- As1 Cu1 [P6_3/mmc], (20-21) slab: DFT (r2SCAN) work function 4.90 eV
- Au2 Ca5 [C2/c], (111) slab: r2SCAN+rVV10 work function 2.78 eV